Computed values

crystal, symmetry, system, method, remark, highest Γ-point phonon frequency [cm-1]
tetragonal Ag3Ba2LiY2, "I4mm, No. 107", -1% uniaxial strain along [001], r²SCAN, without LO-TO splitting, 296